DFT-HSE06 gives the (100) surface plane of intermetallic BaAg2Al2 (space group P4/nmm, no. 129) (film thickness 6.9 Å) a computed band gap E_g of 0.00 eV. HISS+SOC gives the (010) surface plane of barium magnesium silicide BaMgSi (space group Pnma, no. 62) (film thickness 11.9 Å) a computed band gap E_g of 0.45 eV.